Simulation summary

Formula, Symmetry, Functional, Result
hexagonal BaHgO₂, "P6₃22, #182", r2SCAN, number of 5p electrons per barium atom in filled states 5.9; normalized first moment of the occupied Ba 5p projected density of states about the VBM -10.72 eV; number of 5d electrons per mercury atom in filled states 9.6; normalized first moment of the occupied Hg 5d projected density of states about the VBM -6.02 eV; number of 2p electrons per oxygen atom in filled states 5.3; normalized first moment of the occupied O 2p projected density of states about the VBM -1.39 eV
tetragonal HfTaAl₆, "P4/mmm, #123", r2SCAN, DOS at the Fermi level (SOC included) 0.19 per eV per atom; E_coh with spin-orbit coupling 4.78 eV/atom
orthorhombic RhPd₃Zn₄, "Pmmm, #47", r2SCAN, Fermi-level DOS projected onto Rh 4d orbitals (per eV per Rh atom) 0.20; Fermi-level DOS projected onto Pd 4d orbitals (per eV per Pd atom) 0.093; Fermi-level DOS projected onto Zn 3d orbitals (per eV per Zn atom) 0.006
orthorhombic Mg₆Rh₅Ag, "Cmmm, #65", r2SCAN, average partial charge on magnesium by Bader partitioning 1.58 e; average partial charge on rhodium by Bader partitioning -1.69 e; average partial charge on silver by Bader partitioning -1.04 e
cubic V₃Co₂₀B₆, "Fm3̄m, #225", r2SCAN, number of 3d electrons per vanadium atom in filled states 3.9; centroid of the occupied V 3d PDOS (EF = 0) -2.55 eV; number of 3d electrons per cobalt atom in filled states 7.8; centroid of the occupied Co 3d PDOS (EF = 0) -2.59 eV; number of 2p electrons per boron atom in filled states 2.9; centroid of the occupied B 2p PDOS (EF = 0) -4.71 eV
orthorhombic LaYIr₂Ga₄, "Amm2, #38", r2SCAN, absorptive part ε2 of the interband dielectric function averaged from 800 to 2500 nm 29
triclinic C₁₄H₁₁FN₂OS, "P1̄, #2", r²SCAN+rVV10, formation energy per atom -0.15 eV/atom
tetragonal FeCuAl₂, "P4/mmm, #123", r2SCAN, plasma energy 4.22 eV; root-mean-square Fermi velocity 4.50 ×10⁵ m/s; ρ·λ 13.3 ×10⁻¹⁶ Ω m²; minimum plasma frequency 4.08 eV; maximum plasma frequency 4.47 eV; product of resistivity and electron mean free path along the most favourable axis 12.5 ×10⁻¹⁶ Ω m²
rhombohedral LaInTe₂, "R3̄m, #166", r²SCAN+rVV10, average partial charge on lanthanum by Bader partitioning 1.70 e; average partial charge on indium by Bader partitioning 0.55 e; average partial charge on tellurium by Bader partitioning -1.13 e
tetragonal HfNbO₄, "I4₁md, #109", r2SCAN, "unsigned on-site spin magnetic moment (Nb, w/ SOC) 0.45 μB"
rhombohedral Ca₃MoO₆, "R3̄, #148", r2SCAN, average partial charge on calcium by Bader partitioning 1.59 e; average partial charge on molybdenum by Bader partitioning 2.89 e; average partial charge on oxygen by Bader partitioning -1.28 e
Sr2Ir, C2/m, r2SCAN, Fermi-level DOS projected onto Sr 4d orbitals (per eV per Sr atom) 0.34; Fermi-level DOS projected onto Ir 5d orbitals (per eV per Ir atom) 0.49
Ca4Th3PuN8, R-3m, r2SCAN, computed bandgap energy 0.75 eV
tetragonal FePt, "I4₁/amd, #141", r2SCAN, "ε″ (interband, 0.5 eV) 45; ε″ (interband, 0.75 eV) 47; ε″ (interband, 1 eV) 41; ε″ (interband, 1.25 eV) 27; ε″ (interband, 1.5 eV) 25; ε″ (interband, 2 eV) 23"
monoclinic Sc₄PdPt₅, "C2/m, #12", r2SCAN, C11 166 GPa; C12 123 GPa; C13 97.5 GPa; C22 233 GPa; C23 134 GPa; C33 250 GPa
monoclinic Pr(SO₄)Cl, "P2₁/c, #14", r2SCAN, size of the Cl NMR quadrupolar coupling CQ 7.79 MHz; frequency of the uppermost Cl NQR line 4.09 MHz
orthorhombic Sr₂Au₃P, "Fmmm, #69", r2SCAN, spectral width of the hyperbolic regime 0.00 eV; absorptive part ε2 of the interband dielectric function averaged from 800 to 2500 nm 20
orthorhombic Li₄Ca₂ThAs₄, "Immm, #71", r²SCAN with spin–orbit coupling, SOC-corrected r2SCAN band gap 0.50 eV
Ni2RhSe2, P-1, r2SCAN, electronic density of states at the Fermi level N(EF) 0.49 per eV per atom
Ru2AlP, P4/mmm, r2SCAN, number of 4d electrons per ruthenium atom in filled states 7.4; centroid of the occupied Ru 4d PDOS (EF = 0) -3.19 eV; number of 3p electrons per aluminum atom in filled states 2.0; centroid of the occupied Al 3p PDOS (EF = 0) -4.69 eV; number of 3p electrons per phosphorus atom in filled states 3.2; centroid of the occupied P 3p PDOS (EF = 0) -6.04 eV
orthorhombic ScMn₂GeC, "Cmcm, #63", r2SCAN, fractional change in magnetic moment per fractional change in volume 1.48; bulk modulus B 104 GPa
tetragonal Sc₂HfIr₅B₂, "P4/mbm, #127", r2SCAN, average partial charge on scandium by Bader partitioning 1.72 e; average partial charge on hafnium by Bader partitioning 1.76 e; average partial charge on iridium by Bader partitioning -1.06 e; average partial charge on boron by Bader partitioning 0.06 e
BaRhSn2Ge, I4mm, r2SCAN, Fermi-level DOS projected onto Ba 5d orbitals (per eV per Ba atom) 0.32; Fermi-level DOS projected onto Rh 4d orbitals (per eV per Rh atom) 0.43; Fermi-level DOS projected onto Sn 5s orbitals (per eV per Sn atom) 0.086; Fermi-level DOS projected onto Sn 5p orbitals (per eV per Sn atom) 0.38; Fermi-level DOS projected onto Ge 4s orbitals (per eV per Ge atom) 0.031; Fermi-level DOS projected onto Ge 4p orbitals (per eV per Ge atom) 0.38
cubic Tl₄Mn₃InF₁₂, "Im3̄m, #229", r²SCAN+U, computed bandgap energy 0.44 eV
monoclinic Ba₆TlSb₂I₃, "C2/m, #12", r²SCAN+rVV10, number of 5p electrons per barium atom in filled states 6.0; normalized first moment of the occupied Ba 5p projected density of states about the VBM -14.34 eV; number of 6s electrons per thallium atom in filled states 1.7; normalized first moment of the occupied Tl 6s projected density of states about the VBM -6.19 eV; number of 6p electrons per thallium atom in filled states 3.2; normalized first moment of the occupied Tl 6p projected density of states about the VBM -0.57 eV
CaSb4Te7, P-3m1, r²SCAN+rVV10, number of 5s electrons per antimony atom in filled states 1.9; normalized first moment of the occupied Sb 5s projected density of states about the VBM -9.06 eV; number of 5p electrons per antimony atom in filled states 2.7; number of 5s electrons per tellurium atom in filled states 1.9; normalized first moment of the occupied Te 5s projected density of states about the VBM -11.24 eV; number of 5p electrons per tellurium atom in filled states 4.4
trigonal InGeSe₃, "P3̄1m, #162", r²SCAN+rVV10 shifted to the HSE06 gap, n(E ⊥ c) at 589 nm 3.54; real part of the refractive index for E ∥ c at 589 nm 3.08
orthorhombic Zn₆GaAl₅, "Cmmm, #65", r2SCAN, V/N 15.4 Å3/atom
Gd2V2O7, Fd-3m, r²SCAN+U, number of 2p electrons per oxygen atom in filled states 4.9; normalized first moment of the occupied O 2p projected density of states about the VBM -3.56 eV
orthorhombic TiRhGa₂, "Cmcm, #63", r2SCAN, "ε″ (interband, 3 eV) 18; ε″ (interband, 5 eV) 8.0"
Ba8Sr2Ca, C2/m, r2SCAN, V/N 62.0 Å3/atom
Ba2Mg17, R-3m, r2SCAN, "real relative permittivity (n² − k²) at 633 nm -22; optical dielectric constant (imaginary part, 633 nm) 17"